{"formula": "CaLu₂O₄", "sg": "Pnma, #62", "xc": "hybrid DFT (HSE06)", "calculated band gap [eV]": 5.35}
{"formula": "Ir₂InB₂", "sg": "I4/mmm, #139", "xc": "DFT (r2SCAN)", "incompressibility [GPa]": 198}
{"formula": "BaIn₂Te₂S₂", "sg": "Cccm, #66", "xc": "r²SCAN+rVV10", "mean atomic volume [Å³ per atom]": 33.3}
{"formula": "ScMn₂", "sg": "Cmcm, #63", "xc": "DFT (r2SCAN)", "energy release (−ΔE) on reactive uptake of N₂ [eV per molecule]": 8.09, "first-step gravimetric N₂ capacity [%]": 4.3}